Simulation summary

crystal & symmetry & case & functional & result \\
\hline
Mn4N3 & P4/mmm & (110) surface & DFT-r2SCAN & WF 3.50 eV \\
SrGe2 & P-3m1 & (10-11) surface & r2SCAN+rVV10 & γ$_{surf}$ 0.83 J m⁻² \\